DFT results

compound & case & method & remark & result \\
\hline
hydroxylated monoclinic ZrO2 (-111) facet with 4.5 μ-OH groups per nm² & C atom (bonded to 3 H and C) of intact adsorbed MeCHO, surface coverage 0.75 nm⁻² & HSE06 ΔSCF on r2SCAN+rVV10 geometries & not checked against measurements; a bond of the surface opens & core-level C 1s binding-energy shift (relative to C bonded to 3 H and C in gaseous MeCHO) -1.57 eV \\
hydroxylated α-Al2O3(0001), with 15.3 bridging OH per nm² & C atom (in a molecule with no bond to the surface; bonded to 2 H and 2 C; one of 2 alike) of intact adsorbed 3-hexyne, coverage 0.73 per nm² & HSE06 ΔSCF on r2SCAN+rVV10 geometries & not checked against measurements & core-level C 1s binding-energy shift (relative to C bonded to 2 H and 2 C in gaseous hexyne) -1.04 eV \\
Ru(0001), with a full layer of H in fcc hollows & C atom (in a molecule with no bond to the surface; bonded to 2 H, N and C; one of 2 alike) of intact adsorbed trimethyl(pyrrolidino)silane, coverage 0.99 per nm² & r2SCAN ΔSCF on r2SCAN+rVV10 geometries & not checked against measurements; the hole is probably overscreened in this small cell & core-level C 1s binding-energy shift (relative to C bonded to 2 H, N and C in gaseous SiMe3(NC4H8), after adding the adsorbate-free surface's work function) -1.03 eV; final-state (screening) part of the C 1s shift (relative to C bonded to 2 H, N and C in gaseous SiMe3(NC4H8), after adding the adsorbate-free surface's work function) -1.60 eV \\
4H-SiC & F dopant on a C site paired with Si on the C site, 4H polytype, charge -1, on the C site with 4 Si at 1.89 Å, atom: C with 4 Si at 1.83 to 1.90 Å, 3.9 Å from the defect & r2SCAN ΔSCF & such values missed their lab check & core-level C 1s binding-energy shift (relative to the same site in the perfect crystal) -0.74 eV; core-level C 1s binding-energy shift (relative to the mean over C's sites in the perfect crystal) -0.77 eV; initial-state part of the C 1s shift (relative to the same site in the perfect crystal) -0.67 eV; final-state (screening) part of the C 1s shift (relative to the same site in the perfect crystal) -0.07 eV \\
hydroxyl-terminated monoclinic HfO2 (-111) (terminal OH: 2.3 nm⁻², bridging OH: 2.3 nm⁻², H2O: 2.3 nm⁻²) & C atom (in C12H33HfN4; bonded to 3 H and N; C-N 1.47 Å) of reacted Hf(NEtMe)4 (turned into C12H33HfN4 (with H from the slab, on Hf and O)), surface coverage 0.76 nm⁻² & r2SCAN ΔSCF on r2SCAN+rVV10 geometries & not checked against measurements; other products may be lower & core-level C 1s binding-energy shift (relative to C bonded to 3 H and N in gaseous Hf(NEtMe)4, a mean over 4 such atoms) -0.02 eV; initial-state part of the C 1s shift (relative to C bonded to 3 H and N in gaseous Hf(NEtMe)4, a mean over 4 such atoms) 0.75 eV; final-state (screening) part of the C 1s shift (relative to C bonded to 3 H and N in gaseous Hf(NEtMe)4, a mean over 4 such atoms) -0.77 eV \\
α-cristobalite SiO2(101) with 4.9 Q³ silanols/nm² & C atom (in C6H18ClGaSbSi2; bonded to 3 H and Si; one of 6 alike) of the adsorbed product of the step O-GaCl2* + Sb(SiMe3)3 → O-GaCl(Sb(SiMe3)2)* + SiMe3Cl (earlier: GaCl3 monomer binds at O-H and loses Cl as HCl), surface coverage 0.61 nm⁻² & r2SCAN ΔSCF on r2SCAN+rVV10 geometries & not checked against measurements; the product may have lower forms; less sure, as electrons probably drifted into a level that the hole pulls down & core-level C 1s binding-energy shift (relative to C bonded to 3 H and Si in gaseous Sb(SiMe3)3) 0.09 eV; final-state (screening) part of the C 1s shift (relative to C bonded to 3 H and Si in gaseous Sb(SiMe3)3) -0.41 eV \\
adsorbate-free W(110) & C atom (in C2H6N; bonded to 3 H and N; one of 2 alike) of the adsorbed product of the step Ta(NMe2)5 → Ta(NMe2)4* + NMe2*, surface coverage 0.88 nm⁻² & RPBE ΔSCF on r2SCAN+rVV10 geometries & not checked against measurements; the product may have lower forms & core-level C 1s binding-energy shift (relative to C bonded to 3 H and N in gaseous Ta(NMe2)5, after adding the adsorbate-free surface's work function) -0.38 eV \\
2×1-reconstructed Si(100) slab with both atoms of every dimer singly Cl-terminated & C atom (in C4H11O3P; bonded to 2 H, C and P) of reacted BuPO3H2 (bonded to the surface, from which Cl came loose), surface coverage 0.42 nm⁻² & r2SCAN ΔSCF on r2SCAN+rVV10 geometries & not checked against measurements; other products may be lower & core-level C 1s binding-energy shift (relative to C bonded to 2 H, C and P in gaseous BuPO3H2) 0.28 eV; initial-state part of the C 1s shift (relative to C bonded to 2 H, C and P in gaseous BuPO3H2) 1.49 eV; final-state (screening) part of the C 1s shift (relative to C bonded to 2 H, C and P in gaseous BuPO3H2) -1.21 eV \\
clean GaN(10-10) surface & C atom (bonded to H, 2 C and Ru; C-C 1.42 to 1.43 Å, C-Ru 2.13 Å; one of 7 alike) of intact adsorbed RuCp2, surface coverage 1.01 nm⁻² & PBEsol ΔSCF on r2SCAN+rVV10 geometries & not checked against measurements; partly dissociated, with a bond stretched by over 18% & core-level C 1s binding-energy shift (relative to C bonded to H, 2 C and Ru in gaseous RuCp2) -0.34 eV \\
adsorbate-free Mo(110) & C atom (bonded to H and 2 C, and to Mo of the surface; C-C 1.46 to 1.47 Å, C-surface Mo 2.45 Å) of intact adsorbed (benzene)(1,3-cyclohexadiene)ruthenium, surface coverage 0.89 nm⁻² & PBEsol ΔSCF on r2SCAN+rVV10 geometries & not checked against measurements; partly dissociated, with a bond stretched by over 18% & core-level C 1s binding-energy shift (relative to C bonded to H, 2 C and Ru in gaseous Ru(C6H6)(chd), a mean over 6 such atoms, after adding the adsorbate-free surface's work function) -1.12 eV \\
clean Cu2O(111) surface & C atom (bonded to O and Mo; one of 4 alike) of intact adsorbed Mo(CO)6, surface coverage 0.81 nm⁻² & r2SCAN ΔSCF on r2SCAN+rVV10 geometries & not checked against measurements; another termination may be more stable; the surface is metastable, as it has a lower form; partly dissociated, with a bond stretched by over 18%; includes a rearrangement of the slab; a bond of the surface opens; less sure, as electrons probably drifted into a level that the hole pulls down & core-level C 1s binding-energy shift (relative to C bonded to O and Mo in gaseous hexacarbonylmolybdenum) -1.56 eV; final-state (screening) part of the C 1s shift (relative to C bonded to O and Mo in gaseous hexacarbonylmolybdenum) -1.83 eV \\
bare zinc-blende ZnS(110) & C atom (bonded to 2 C and N) of intact adsorbed aniline, surface coverage 0.82 nm⁻² & PBEsol ΔSCF on r2SCAN+rVV10 geometries & not checked against measurements & core-level C 1s binding-energy shift (relative to C bonded to N and 2 C in gaseous aniline) -0.06 eV \\
hydroxyl-terminated beta-Ga2O3 (010) surface carrying 5.8 OH/nm² at terminal sites and 5.8 OH/nm² at bridging sites & C atom (in C4H10AlO; bonded to 3 H and C; one of 2 alike) of the adsorbed product of the step O-H* + AlMe2(OiPr) → O-AlMe(OiPr)* + CH4, surface coverage 0.73 nm⁻² & HSE06 ΔSCF on r2SCAN+rVV10 geometries & not checked against measurements; the product may have lower forms & core-level C 1s binding-energy shift (relative to C bonded to 3 H and C in gaseous AlMe2(OiPr)) -0.55 eV \\
hydroxylated rutile SnO2(110) (OH_t 4.7 nm⁻², OH_br 4.7 nm⁻²) & C atom (in C2H6Ga; bonded to 3 H and Ga; one of 2 alike) of the adsorbed product of the step O-H* + GaMe3 → O-GaMe2* + CH4, surface coverage 0.78 nm⁻² & HSE06 ΔSCF on r2SCAN+rVV10 geometries & not checked against measurements; the product may have lower forms & core-level C 1s binding-energy shift (relative to C bonded to 3 H and Ga in gaseous GaMe3) -0.93 eV \\
adsorbate-free Pt(111) & C atom (bonded to 3 H and C) of intact adsorbed EtSH, surface coverage 0.94 nm⁻² & PBEsol ΔSCF on r2SCAN+rVV10 geometries & not checked against measurements & core-level C 1s binding-energy shift (relative to C bonded to 3 H and C in gaseous EtSH, after adding the adsorbate-free surface's work function) -0.79 eV \\
bare NiSi (010) substrate (Pnma axes, b < a, c) & C atom (bonded to 3 H and N) of intact adsorbed MeNH2, surface coverage 0.89 nm⁻² & PBEsol ΔSCF on r2SCAN+rVV10 geometries & not checked against measurements; the thin slab distorts; the surface is metastable, as it has a lower form & core-level C 1s binding-energy shift (relative to C bonded to 3 H and N in gaseous MeNH2, after adding the adsorbate-free surface's work function) -0.26 eV \\